DFT results

| formula | symmetry | theory | remark | result | measured |
|---|---|---|---|---|---|
| BaSrCoNiO6 | F-43m, no. 216 | PBEsol+SOC | - | density of states within about 0.2 eV of the Fermi level 0.774 states/eV per atom; largest spin moment on one atom 1.767 μB; largest orbital moment on one atom, in size 0.079 μB | - |
| Bi3SbO2S4 | Cm | r2SCAN meta-GGA | - | lowest optical phonon at the zone centre (negative if imaginary) 36.90 cm⁻¹; mean electronic relative permittivity 9.927; long-wavelength refractive index (mean over directions) 3.151 | - |
| Ba2MgIn3 | Cm, no. 8 | DFT (PBEsol) | - | lowest optical phonon at the zone centre (negative if imaginary) 57.59 cm⁻¹; electron-phonon coupling constant λ 0.403; electrons' mean free path at 300 K 4.614 nm | - |
| Cs2HgFBr3 | Immm | DFT (PBEsol) | - | volume 33.6 Å³ per atom | - |
| BaZnF4 | Cmcm | r2SCAN meta-GGA | - | lowest optical phonon at the zone centre (negative if imaginary) -84.53 cm⁻¹; mean electronic relative permittivity 2.448; long-wavelength refractive index (mean over directions) 1.565 | BaZnF4 (Cmc21): refractive index 1.49 (at 1060 nm, least principal value) |
| BaSr3SbBr5 | Imm2 | r2SCAN meta-GGA | - | lowest optical phonon at the zone centre (negative if imaginary) 38.09 cm⁻¹; mean electronic relative permittivity 3.859; long-wavelength refractive index (mean over directions) 1.964 | - |
| ordered Ba3In0.5Ga0.5O5 | I-42m, no. 121 | HSE06 hybrid DFT | doubtful: the cell and its end members may not have kept one structure | energy of mixing from Ba3GaO5 and Ba3InO5 in the I4/mcm structure 7.294 meV/atom | - |
| HfPt6Si4 | P-6m2 | HSE06 hybrid DFT | - | density of states within about 0.4 eV of the Fermi level 0.227 states/eV per atom | - |